DFT results

| Crystal | Symmetry | Theory | Remark | Result |
|---|---|---|---|---|
| orthorhombic TiHfSr₂Ba₂S₈ | Amm2, #38 | MACE-MPA-0 (machine-learned potential) | - | highest zone-centre vibration of the computed cell 447.9 cm⁻¹ |
| rhombohedral Sb₄SiSe₂S₆ | R3m, #160 | MACE-MPA-0 (machine-learned potential) | - | highest zone-centre vibration of the computed cell 354.3 cm⁻¹; energy of mixing from Sb4SiSe8 and Sb4SiS8 in the F-43m structure 3.469 meV/atom |
| monoclinic HgCd₄TeSSe₃ | Pm, #6 | PET-OMAD-S+D3(BJ) (machine-learned potential) | - | highest zone-centre vibration of the computed cell 285.6 cm⁻¹; energy of mixing from Cd4HgS2Se3 and Cd4HgTe2Se3 in the R3m structure -1.300 meV/atom |
| orthorhombic Fe₂CuSrF₈ | Cmmm, #65 | PET-OMat-S (machine-learned potential) | doubtful: it relaxed to a cell whose proportions differ from the given one's by over 8% | highest zone-centre vibration of the computed cell 422.3 cm⁻¹ |
| AuBO2 | C2/c | BLYP+D3(BJ) | doubtful: it relaxed to a cell whose proportions differ from the given one's by over 8% | highest zone-centre vibration of the computed cell 1197 cm⁻¹ |
| Ca2Ga6SiGe | Amm2 | PET-OMat-S (machine-learned potential) | - | highest zone-centre vibration of the computed cell 335.4 cm⁻¹ |
| orthorhombic Al₅NiPt₂CuCo | Amm2, #38 | SevenNet-0 (machine-learned potential) | doubtful: it relaxed to a cell whose proportions differ from the given one's by over 8% | highest zone-centre vibration of the computed cell 349.0 cm⁻¹; energy of mixing from Co2Pt2NiAl5 and Cu2Pt2NiAl5 in the Amm2 structure -3.272 meV/atom |
| BaAg2GeSeS3 | Cm | SevenNet-l3i5 (machine-learned potential) | - | highest zone-centre vibration of the computed cell 345.6 cm⁻¹ |